PBEsol predicts that ordered Mg₀.₅Cd₀.₂₅Hg₀.₂₅Se (Cm, No. 8) has a volume of 27.3 Å³/atom.

PBEsol gives the Ta-Nb compound Ta₆Nb₅ (C2/m, No. 12) a volume of 17.6 Å³/atom.